crystal; symmetry; theory; enthalpy of formation [eV/atom]
Cl₇In₂RbSn₂; Imm2; r2SCAN+rVV10; -1.28